First-principles data

As₂BeSn (R3m), (112̄0) face, 4.0 Å slab / HSE06 / calculated smallest direct gap: 1.769 eV